Simulation summary

Compound & Case & Functional & Remark & Shortest bond length Si-Si [Å] & Longest bond length Si-Si [Å] & Bond length Si-C (to the adsorbate) [Å] \\
\hline
Si(100)-(2×1), with one F on each dimer atom & surface Si atom (bonded to 3 Si, and to C of the adsorbate; 1.5 Å below the adsorbate-free surface's top heavy atom) beside reacted InMe3 (split into C2H6FIn (with F from the slab, with no bond to the surface) and CH3 (on Si)), coverage 0.85 per nm² & r2SCAN+rVV10 & other products may be lower & 2.35 & 2.40 & 1.88 \\